Computed values

CaCdOS (space group Pmm2, #25) was studied in DFT (PBEsol) (remark: doubtful: the cell and its end members may not have kept one structure), where its excess enthalpy over a mechanical mixture of Pmmn Ca₂OS and Pmmn Cd₂OS equals -16.23 meV/atom.
Within DFT (r2SCAN), CaCd₃O₂S₂ (space group Pmm2, #25) (remark: doubtful: the cell and its end members may not have kept one structure) is found to have an excess enthalpy over a mechanical mixture of Pmmn Ca₂OS and Pmmn Cd₂OS of -34.32 meV/atom.